DFT results

According to RPBE at r2SCAN's lattice, Al at the Zn position neighboring a native O interstitial (Al_{Zn}–O_{i}) in InGaZnO4 (indium gallium zinc oxide) (space group P2/m, #10) (Ga and Zn ordered in rows, charge -1, C1 symmetry) (remark: further local modes may be missing) has an average Al–O bond length (2 bonds of the defect Al, 84-site supercell, single k-point) of 1.780 Å.